Relaxed structures from a DFT study of In on B's site at the B core of the 30° Shockley partial in BAs (F-43m)

They can include metastable forms and reference structures, such as a clean host or a free molecule. Learned potentials proposed many of the starting structures, and made any amorphous part.

The defect in the perfect supercell (As288B287In, charge -2), relaxed in r2SCAN:
576
Lattice="17.5808 -16.5754 0 17.5808 16.5754 0 0 0 13.5337" pbc="T T T"
As 17.581 -14.502 0.001
B 19.533 -13.816 0.001
As 13.674 -11.734 0.001
As 19.529 -11.744 0.001
B 21.48 -11.058 0.001
B 15.627 -11.047 0.001
As 9.767 -8.975 0
As 15.624 -8.977 0.001
As 21.474 -8.986 0.003
B 11.72 -8.286 0
B 17.576 -8.289 0
B 23.424 -8.298 0.005
As 11.719 -6.215 0
As 17.572 -6.217 0
As 23.376 -6.217 0.034
B 7.816 -5.524 0
B 13.671 -5.526 0
B 19.522 -5.527 0.002
B 25.307 -5.532 0.038
As 7.815 -3.453 0
As 13.673 -3.455 0
As 19.529 -3.455 0.001
As 25.385 -3.447 -0.001
As 31.259 -3.449 0.006
B 3.909 -2.763 0
B 9.768 -2.764 0
B 15.626 -2.766 0
B 21.482 -2.762 0.001
B 27.323 -2.677 0.04
As 3.907 -0.693 0
As 9.768 -0.693 0
As 15.628 -0.696 0
As 21.485 -0.69 0.001
As 33.214 -0.684 0.001
As 27.326 -0.629 0.035
B 0.004 0.001 0.002
B 5.861 -0.004 0.001
B 11.721 -0.004 0
B 17.581 -0.003 0
B 23.438 0.004 0.002
B 29.304 0.018 0.005
As 5.858 2.066 0.001
As 11.722 2.067 0
As 17.583 2.068 0
As 23.439 2.076 0.001
As 29.302 2.087 0.004
B 7.813 2.755 0.002
B 13.678 2.752 -0.001
B 19.535 2.761 0
B 25.39 2.774 0.003
B 31.258 2.772 0.001
As 7.809 4.824 0.001
As 13.68 4.821 0.002
As 19.537 4.833 0
As 25.392 4.843 0.001
B 9.766 5.517 0.002
B 15.632 5.518 0.001
B 21.489 5.526 0
B 27.347 5.53 0.001
As 9.763 7.589 0.006
As 15.636 7.59 0.002
As 21.491 7.597 0
B 11.753 8.213 0.05
B 17.588 8.284 0.001
B 23.443 8.29 0
As 17.594 10.357 0.003
As 23.445 10.361 0
B 19.544 11.049 0
As 19.538 13.121 0
B 15.632 13.815 0.002
B 13.755 11.043 0.05
As 11.888 10.241 0.271
B 16.604 -13.812 1.693
As 16.601 -11.741 1.693
As 22.461 -11.745 1.693
B 18.553 -11.053 1.693
B 12.696 -11.046 1.693
As 12.695 -8.976 1.692
As 18.549 -8.982 1.694
As 24.411 -8.984 1.694
B 8.791 -8.285 1.692
B 14.648 -8.287 1.692
B 20.5 -8.291 1.695
As 8.792 -6.214 1.691
As 14.646 -6.216 1.692
As 20.482 -6.218 1.704
As 26.367 -6.223 1.693
B 10.743 -5.525 1.691
B 16.598 -5.527 1.692
B 22.42 -5.526 1.713
As 4.886 -3.453 1.692
As 10.744 -3.454 1.691
As 16.601 -3.457 1.691
As 22.454 -3.452 1.696
As 28.329 -3.448 1.693
B 6.839 -2.764 1.692
B 12.696 -2.765 1.691
B 18.554 -2.764 1.692
B 24.412 -2.759 1.693
B 30.282 -2.757 1.696
As 0.981 -0.689 1.693
As 6.838 -0.693 1.692
As 12.698 -0.694 1.691
As 18.556 -0.693 1.692
As 24.412 -0.682 1.696
As 30.279 -0.684 1.694
B 2.933 0 1.693
B 8.791 -0.005 1.692
B 14.652 -0.007 1.691
B 20.509 0 1.692
B 26.355 0.042 1.714
B 32.234 0.003 1.693
As 2.93 2.071 1.693
As 8.79 2.065 1.693
As 14.654 2.063 1.692
As 20.511 2.071 1.692
As 26.362 2.1 1.704
As 32.231 2.075 1.693
B 4.883 2.759 1.693
B 10.744 2.753 1.693
B 16.607 2.757 1.692
B 22.463 2.765 1.693
B 28.322 2.773 1.695
As 10.746 4.823 1.695
As 16.609 4.828 1.692
As 22.465 4.836 1.692
As 28.323 4.843 1.694
B 6.834 5.519 1.693
B 12.713 5.482 1.712
B 18.561 5.522 1.692
B 24.417 5.531 1.693
As 12.721 7.535 1.723
As 18.564 7.594 1.692
As 24.419 7.601 1.692
B 8.786 8.28 1.696
B 14.666 8.276 1.699
B 20.516 8.287 1.692
As 14.717 10.357 1.723
As 20.52 10.359 1.692
B 16.65 11.049 1.713
B 22.47 11.051 1.691
As 16.615 13.123 1.696
B 18.565 13.815 1.693
B 28.333 -5.533 1.767
As 17.581 -14.503 3.384
B 19.534 -13.814 3.384
As 13.672 -11.739 3.384
As 19.532 -11.743 3.384
B 15.624 -11.051 3.384
B 21.485 -11.053 3.384
As 9.766 -8.974 3.384
As 15.622 -8.979 3.384
As 21.482 -8.981 3.384
B 11.719 -8.286 3.384
B 17.574 -8.29 3.385
B 23.435 -8.29 3.385
As 11.718 -6.215 3.383
As 17.567 -6.218 3.387
As 23.43 -6.218 3.385
B 7.817 -5.524 3.383
B 13.669 -5.526 3.383
B 19.515 -5.527 3.39
B 25.388 -5.527 3.383
As 7.815 -3.453 3.383
As 13.672 -3.455 3.383
As 19.528 -3.454 3.385
As 25.393 -3.453 3.382
As 31.26 -3.453 3.386
B 3.912 -2.762 3.384
B 9.768 -2.764 3.383
B 15.626 -2.767 3.382
B 21.481 -2.761 3.386
B 27.347 -2.757 3.383
As 3.91 -0.69 3.384
As 9.768 -0.694 3.384
As 15.628 -0.698 3.382
As 21.483 -0.689 3.386
As 27.344 -0.68 3.386
As 33.211 -0.69 3.384
B 0.002 0 3.384
B 5.862 -0.001 3.384
B 11.721 -0.006 3.384
B 17.58 -0.004 3.383
B 23.436 0.004 3.386
B 29.3 0.005 3.385
As 5.861 2.07 3.384
As 11.723 2.064 3.385
As 17.583 2.067 3.383
As 23.438 2.077 3.386
As 29.3 2.077 3.385
B 13.681 2.741 3.389
B 7.814 2.759 3.384
B 19.535 2.761 3.383
B 25.387 2.781 3.391
B 31.253 2.765 3.384
As 7.813 4.83 3.384
As 13.687 4.805 3.394
As 19.538 4.832 3.383
As 25.39 4.847 3.388
B 9.768 5.518 3.385
B 15.635 5.513 3.387
B 21.489 5.526 3.383
B 27.346 5.531 3.385
As 9.768 7.59 3.386
As 15.641 7.587 3.389
As 21.493 7.597 3.383
B 11.725 8.275 3.39
B 17.594 8.283 3.387
B 23.444 8.291 3.383
As 11.723 10.357 3.426
As 17.612 10.357 3.395
As 23.447 10.362 3.382
B 13.687 11.049 3.39
B 19.556 11.05 3.39
As 19.542 13.122 3.385
B 15.633 13.813 3.385
B 16.603 -13.813 5.075
As 16.602 -11.741 5.075
As 22.463 -11.743 5.075
B 18.554 -11.052 5.075
B 12.695 -11.048 5.075
As 12.694 -8.977 5.075
As 18.552 -8.98 5.075
As 24.415 -8.981 5.076
B 8.79 -8.284 5.075
B 14.646 -8.288 5.075
B 20.505 -8.29 5.075
As 8.791 -6.214 5.075
As 14.642 -6.217 5.075
As 20.501 -6.217 5.075
As 26.368 -6.218 5.075
B 10.743 -5.525 5.075
B 16.591 -5.527 5.075
B 22.456 -5.526 5.075
B 28.324 -5.526 5.075
As 4.889 -3.452 5.076
As 10.744 -3.455 5.075
As 16.599 -3.456 5.075
As 22.46 -3.453 5.075
As 28.325 -3.451 5.075
B 6.84 -2.763 5.075
B 12.696 -2.766 5.075
B 18.552 -2.763 5.075
B 24.416 -2.762 5.075
B 30.28 -2.761 5.075
As 0.98 -0.69 5.075
As 6.839 -0.691 5.075
As 12.698 -0.696 5.075
As 18.555 -0.692 5.075
As 24.415 -0.689 5.075
As 30.278 -0.688 5.075
B 2.932 0 5.075
B 8.792 -0.003 5.075
B 14.654 -0.014 5.075
B 20.506 0.001 5.075
B 26.368 0.007 5.075
B 32.232 0.001 5.075
As 2.93 2.071 5.075
As 8.792 2.068 5.075
As 14.658 2.051 5.075
As 20.51 2.072 5.075
As 26.367 2.081 5.075
As 32.231 2.073 5.075
B 4.884 2.761 5.075
B 10.746 2.755 5.075
B 16.608 2.753 5.075
B 22.461 2.766 5.075
B 28.322 2.767 5.075
As 10.747 4.826 5.075
As 16.613 4.824 5.075
As 22.464 4.838 5.076
As 28.323 4.839 5.075
B 6.836 5.522 5.075
B 12.704 5.508 5.075
B 18.565 5.52 5.075
B 24.414 5.537 5.076
As 12.705 7.582 5.075
As 18.569 7.591 5.075
As 24.417 7.604 5.076
B 8.789 8.284 5.075
B 14.659 8.281 5.075
B 20.52 8.287 5.076
As 14.666 10.356 5.075
As 20.532 10.359 5.076
B 16.621 11.049 5.075
B 22.477 11.052 5.076
As 16.611 13.122 5.075
B 18.564 13.813 5.075
As 11.723 10.357 6.724
As 17.581 -14.503 6.767
B 19.534 -13.814 6.767
As 13.672 -11.739 6.766
As 19.532 -11.742 6.767
B 15.624 -11.05 6.766
B 21.485 -11.053 6.767
As 9.766 -8.974 6.767
As 15.622 -8.979 6.766
As 21.482 -8.981 6.766
B 11.719 -8.286 6.767
B 17.574 -8.29 6.765
B 23.435 -8.29 6.766
As 11.718 -6.215 6.767
As 17.567 -6.218 6.763
As 23.43 -6.217 6.765
B 7.817 -5.524 6.768
B 13.67 -5.526 6.767
B 19.514 -5.527 6.76
B 25.388 -5.528 6.768
As 7.815 -3.453 6.768
As 13.672 -3.455 6.767
As 19.528 -3.454 6.765
As 25.393 -3.453 6.768
As 31.26 -3.453 6.765
B 3.912 -2.762 6.767
B 9.768 -2.764 6.767
B 15.626 -2.767 6.768
B 21.481 -2.761 6.764
B 27.346 -2.757 6.768
As 3.91 -0.69 6.767
As 9.768 -0.694 6.767
As 15.628 -0.698 6.768
As 21.483 -0.689 6.765
As 27.344 -0.681 6.765
As 33.211 -0.69 6.767
B 0.002 0 6.767
B 5.862 -0.001 6.767
B 11.722 -0.006 6.767
B 17.58 -0.004 6.768
B 23.435 0.004 6.764
B 29.3 0.005 6.766
As 5.861 2.07 6.767
As 11.723 2.064 6.766
As 17.583 2.067 6.768
As 23.438 2.077 6.765
As 29.3 2.077 6.766
B 13.682 2.741 6.761
B 7.814 2.759 6.767
B 19.535 2.761 6.768
B 25.388 2.78 6.76
B 31.254 2.765 6.766
As 7.813 4.83 6.767
As 13.687 4.804 6.756
As 19.538 4.832 6.768
As 25.391 4.847 6.763
B 9.768 5.518 6.766
B 15.635 5.513 6.764
B 21.489 5.526 6.768
B 27.346 5.531 6.766
As 9.768 7.59 6.765
As 15.641 7.586 6.762
As 21.493 7.597 6.768
B 11.725 8.274 6.761
B 17.594 8.283 6.764
B 23.444 8.292 6.768
As 17.611 10.357 6.757
As 23.447 10.362 6.769
B 13.686 11.049 6.761
B 19.555 11.05 6.761
As 19.542 13.122 6.766
B 15.633 13.813 6.766
As 20.481 -6.218 8.446
B 22.419 -5.526 8.437
B 28.333 -5.533 8.384
B 26.356 0.041 8.438
As 26.362 2.099 8.447
B 12.713 5.481 8.438
As 12.721 7.533 8.428
As 14.716 10.357 8.428
B 16.649 11.049 8.439
B 16.604 -13.812 8.458
As 16.601 -11.741 8.458
As 22.461 -11.745 8.458
B 18.553 -11.053 8.457
B 12.696 -11.046 8.458
As 12.695 -8.976 8.458
As 18.549 -8.981 8.457
As 24.412 -8.984 8.457
B 8.791 -8.285 8.459
B 14.648 -8.287 8.458
B 20.499 -8.291 8.455
As 8.792 -6.214 8.46
As 14.646 -6.216 8.458
As 26.367 -6.224 8.458
B 10.744 -5.525 8.459
B 16.598 -5.527 8.458
As 4.886 -3.453 8.459
As 10.744 -3.454 8.459
As 16.601 -3.457 8.459
As 22.454 -3.452 8.455
As 28.329 -3.448 8.458
B 6.839 -2.763 8.459
B 12.697 -2.765 8.459
B 18.554 -2.764 8.458
B 24.411 -2.759 8.457
B 30.282 -2.757 8.455
As 0.981 -0.689 8.458
As 6.838 -0.693 8.459
As 12.698 -0.694 8.459
As 18.556 -0.693 8.459
As 24.412 -0.683 8.455
As 30.279 -0.684 8.457
B 2.933 0 8.458
B 8.791 -0.005 8.458
B 14.652 -0.007 8.459
B 20.509 0 8.458
B 32.234 0.003 8.458
As 2.93 2.071 8.458
As 8.79 2.065 8.458
As 14.654 2.063 8.459
As 20.511 2.071 8.459
As 32.232 2.075 8.458
B 4.883 2.759 8.458
B 10.744 2.753 8.457
B 16.607 2.756 8.459
B 22.463 2.765 8.458
B 28.322 2.773 8.455
As 10.747 4.823 8.455
As 16.609 4.828 8.458
As 22.465 4.836 8.459
As 28.324 4.843 8.457
B 6.834 5.519 8.458
B 18.561 5.522 8.459
B 24.417 5.531 8.458
As 18.564 7.594 8.459
As 24.419 7.601 8.459
B 8.786 8.28 8.455
B 14.666 8.275 8.451
B 20.516 8.287 8.459
As 20.52 10.359 8.459
B 22.47 11.051 8.46
As 16.615 13.123 8.455
B 18.565 13.815 8.458
As 11.887 10.24 9.88
As 17.581 -14.502 10.15
B 19.533 -13.815 10.15
As 13.674 -11.734 10.149
As 19.529 -11.744 10.149
B 21.48 -11.058 10.149
B 15.627 -11.047 10.15
As 15.624 -8.977 10.15
As 21.474 -8.986 10.147
B 17.576 -8.289 10.15
B 23.424 -8.298 10.145
As 17.572 -6.217 10.15
As 23.375 -6.217 10.116
B 19.522 -5.527 10.148
B 25.305 -5.532 10.111
As 19.529 -3.455 10.15
As 31.259 -3.449 10.145
B 21.482 -2.762 10.149
B 27.323 -2.679 10.112
As 21.485 -0.69 10.15
As 33.214 -0.684 10.15
As 27.326 -0.63 10.117
B 0.004 0.001 10.149
B 23.437 0.004 10.149
B 29.304 0.018 10.145
As 29.302 2.087 10.147
B 7.813 2.755 10.149
B 25.39 2.774 10.148
B 31.258 2.772 10.149
As 7.809 4.824 10.149
As 13.68 4.821 10.148
B 9.766 5.517 10.148
B 15.632 5.517 10.15
As 9.763 7.589 10.145
As 15.636 7.59 10.149
B 11.753 8.212 10.1
B 17.588 8.284 10.15
As 17.594 10.357 10.149
B 13.753 11.043 10.101
B 15.633 13.815 10.149
As 9.767 -8.975 10.151
B 11.72 -8.286 10.15
As 11.719 -6.215 10.151
B 7.816 -5.524 10.151
B 13.671 -5.526 10.15
As 7.815 -3.453 10.151
As 13.673 -3.455 10.15
As 25.385 -3.448 10.152
B 3.909 -2.763 10.151
B 9.768 -2.764 10.151
B 15.626 -2.766 10.15
As 3.907 -0.692 10.15
As 9.768 -0.693 10.15
As 15.628 -0.696 10.151
B 5.861 -0.004 10.15
B 11.721 -0.004 10.151
B 17.581 -0.004 10.15
As 5.858 2.067 10.15
As 11.722 2.067 10.15
As 17.582 2.068 10.151
As 23.439 2.076 10.15
B 13.678 2.752 10.151
B 19.535 2.761 10.151
As 19.537 4.833 10.151
As 25.392 4.843 10.15
B 21.489 5.526 10.151
B 27.347 5.53 10.15
As 21.491 7.597 10.151
B 23.443 8.29 10.151
As 23.445 10.361 10.151
B 19.544 11.049 10.151
As 19.538 13.122 10.151
B 16.613 -13.799 11.842
As 22.445 -11.766 11.842
As 16.607 -11.733 11.842
B 12.697 -11.046 11.842
B 18.557 -11.048 11.842
As 12.696 -8.976 11.842
As 18.553 -8.978 11.842
As 24.374 -9.039 11.842
B 8.791 -8.285 11.842
B 14.648 -8.287 11.842
B 20.504 -8.29 11.842
As 26.041 -6.334 11.841
As 8.791 -6.214 11.842
As 14.647 -6.216 11.842
As 20.495 -6.217 11.842
B 10.744 -5.525 11.842
B 16.598 -5.527 11.842
B 22.443 -5.525 11.842
In 28.318 -5.521 11.842
As 4.886 -3.453 11.842
As 10.744 -3.454 11.842
As 16.602 -3.456 11.842
As 22.456 -3.452 11.842
As 28.325 -3.103 11.843
B 6.839 -2.763 11.842
B 12.697 -2.765 11.842
B 18.554 -2.765 11.842
B 24.408 -2.757 11.842
B 30.325 -2.679 11.842
As 0.977 -0.694 11.842
As 6.838 -0.692 11.842
As 12.698 -0.694 11.842
As 18.557 -0.693 11.842
As 24.413 -0.683 11.842
As 30.319 -0.63 11.842
B 2.928 -0.006 11.842
B 8.791 -0.003 11.842
B 14.652 -0.007 11.842
B 20.509 -0.001 11.842
B 26.363 0.019 11.842
B 32.259 0.039 11.842
As 2.924 2.062 11.842
As 8.791 2.068 11.842
As 14.654 2.063 11.842
As 20.511 2.071 11.842
As 26.366 2.088 11.842
As 32.246 2.097 11.842
B 4.873 2.746 11.842
B 10.745 2.758 11.842
B 16.606 2.757 11.842
B 22.463 2.765 11.842
B 28.324 2.77 11.842
As 10.745 4.83 11.842
As 16.608 4.829 11.842
As 22.465 4.836 11.842
As 28.324 4.841 11.842
B 6.808 5.483 11.842
B 12.702 5.515 11.842
B 18.56 5.522 11.842
B 24.417 5.531 11.842
As 12.708 7.587 11.842
As 18.563 7.595 11.842
As 24.418 7.601 11.842
B 8.727 8.213 11.842
B 14.661 8.279 11.842
B 20.515 8.287 11.842
As 14.662 10.351 11.843
As 20.519 10.359 11.842
B 16.613 11.047 11.842
B 22.47 11.051 11.842
As 16.606 13.12 11.842
B 18.559 13.81 11.842
